compound & space group & case & theory & remark & result \\
\hline
YTiNbO$_{6}$ & P2$_{1}$/c & - & r2SCAN meta-GGA & - & volume 11.7 Å³ per atom \\
In$_{4}$SbS$_{8}$ & Cm & - & r2SCAN+rVV10 & - & volume 25.1 Å³ per atom \\
Ti$_{2}$VO$_{4}$ & Fdd2 & - & r2SCAN+U with the gap of HSE06, with independent particles & - & film's extinction coefficient k at 248 nm 0.52; film's refractive index n at 248 nm 2.18 \\
Lu2SiI2 & R-3m & - & r2SCAN+D4 & - & density 6.78 g/cm³; energy above competing phases -29 meV/atom \\
B$_{2}$AsP & I$\bar{4}$2d & - & r2SCAN+rVV10 & - & bulk modulus 158 GPa \\
In2Te2S & Imm2 & (141) surface & r2SCAN+rVV10 & - & surface energy 0.47 J/m² \\
Cr2TeO6 & P42/mnm & - & HSE06 hybrid DFT & with a line 83% as strong at 678 cm⁻¹ & frequency of the strongest infrared line in HSE06 534 cm⁻¹ \\
Ni$_{5}$GaAl$_{2}$(221) surface & Cmmm & spin-paired calculation & r2SCAN meta-GGA & - & work function 4.90 eV \\
Er$_{2}$Ni$_{2}$Sn & P4/mbm & - & PBEsol, from the Fermi surface & - & mean plasma frequency 4.18 eV \\
YbPd3 & Pm-3m & - & r2SCAN meta-GGA & - & density 12.08 g/cm³; energy above competing phases -91 meV/atom; cohesive energy 4.31 eV/atom; states at Fermi level 1.78 per eV per atom \\
Ti$_{3}$N(10$\bar{1}$0) surface & R$\bar{3}$c & - & r2SCAN meta-GGA & - & work function 3.18 eV \\
Mn$_{6}$ZnGeN$_{2}$ & P4/mmm & - & r2SCAN meta-GGA & - & volume 12.6 Å³ per atom \\